Simulation summary

At the r2SCAN on r2SCAN+rVV10 geometries level, a surface Ti atom (bonded to 5 N, and to F of the adsorbate; 0.2 Å above the adsorbate-free surface's top heavy atom) beside the adsorbed product of the step MoF6 → MoF5* + F* on pristine TiN(100) (adsorbed at an areal density of 0.86/nm²) (remark: the program warned about the relaxation's electronic state; may be in another magnetic state; the product may have lower forms; may include a change of magnetic state) shows a Bader atomic charge q(Ti) in the core-hole final state, hole charge counted of 1.64 e and a site-resolved Ti spin moment after core-hole creation of 1.72 Bohr magnetons.
According to r2SCAN on r2SCAN+rVV10 geometries, a surface Ti atom (bonded to H and 8 Si, and to Si of the adsorbate; level with the adsorbate-free surface's top heavy atom) beside reacted SiH2Cl2 (split into SiH2 (on Si and Ti) and 2 × Cl (on Ti)) on bare C54-phase TiSi2(001) (adsorbed at an areal density of 0.64/nm²) (remark: the thin slab distorts; the surface is metastable, as it has a lower form; other products may be lower) has a ground-state q_Bader(Ti) of 1.28 e and a Bader atomic charge q(Ti) in the core-hole final state, hole charge counted of 0.88 e.